* an extra Ru atom in amorphous Ni60Nb40, relaxed from the largest voids, mean over sites: DFT-r2SCAN (remark: a learned potential made the glass) net atomic charge of Ru from Bader analysis, saddle point of the easiest hop -0.78 e, Bader atomic volume of Ru at the saddle point of the lowest-barrier jump 17.4 Å³, local moment on the Ru atom at the top of the lowest migration barrier 0.0 μ_B, nearest-neighbour distance of Ru at the saddle point of the lowest-barrier hop 2.38 Å
* V_O with added N near the a-HfO2/a-In2O3 interface, z = 1.3 Å into amorphous In2O3, with z = 0 at interface 1: DFT-HSE06 (remark: one site in one model; not checked against measurements) energy required to remove the N atom to a free neutral atom at fixed defect charge 0 3.58 eV